crystal & case & theory & remark & result \\
\hline
substitutional N on the O site in amorphous Ga-Zn-O (Ga:Zn = 1:5) & charge state -1, nitride ion, bond lengths N–Ga 1.86 Å and N–Zn 1.87, 1.95 and 2.04 Å & r²SCAN & a learned potential made the glass & highest harmonic LVM wavenumber of the defect in a rigid host 691 cm-1; Bader partial charge on that nitrogen -1.53 e \\
gas-phase dissociative ionization e⁻ + InMe(OH)2 → InMe(OH) + OH⁺ + 2 e⁻ & - & r2SCAN-D4//ωB97X-D3(BJ) & not checked against measurements & thermodynamic energy threshold E_thr at 0 K 16.56 eV \\